First-principles data

LDA run on Zr3SSe4Te in P3m1, I at the S position, 1 in 4 finished: density of electronic states g(E) within roughly 0.4 eV on either side of the Fermi level = 0.259 states/eV per atom
PBEsol run on PrFeSi in P4/nmm finished: magnetization M = 0.62 Bohr magnetons per atom
WC run on SrCd2 (110) in Imma, 4.3 Å film finished: electron work function = 2.19 eV
r2SCAN run on SrAg2InGa in Imm2 finished: V/N = 23.6 Å3/atom
r²SCAN+D3(BJ) run on Ga8RhSe7 in Pm, middle pair finished: pair association energy (negative favors association) = -0.262 eV
PBEsol run on ScTe in P63/mmc finished: density of electronic states g(E) within roughly 0.4 eV on either side of the Fermi level = 0.624 states/eV per atom
r2SCAN run on InGa2AlAs4 in Amm2 finished: computed widest band gap in the vicinity of the Fermi level = 0.826 eV, computed electronic gap between occupied and empty levels = 0.826 eV
LAK run on Ni31Si12 in P321, neutral vacant Ni site (site 2 of 8), 43-atom cell finished: density of electronic states g(E) within roughly 0.4 eV on either side of the Fermi level = 0.653 states/eV per atom
vdW-DF3-opt1 run on Cs2AgPbBr3Cl3 in Fmm2 (remark: doubtful: the cell and its end members may not have kept one structure) finished: enthalpy of mixing ΔH_mix from the I4/m end members Cs2AgPbCl6 and Cs2AgPbBr6 = 4.462 meV/atom
r2SCAN run on Co3Pd2Ni3 in R3m, (11-20) surface, 3.8 Å film finished: electron work function = 4.47 eV
PBEsol run on NbRh2Al3 (110) in P4/mmm, 4.2 Å film (remark: doubtful: the k-mesh, or the interpolation on it, may be too coarse) finished: electron work function = 4.52 eV
r2SCAN run on BaCuPS4 in I-4, neutral vacant Cu site, 28-atom cell finished: computed widest band gap in the vicinity of the Fermi level = 2.527 eV, computed electronic gap between occupied and empty levels = 0.000 eV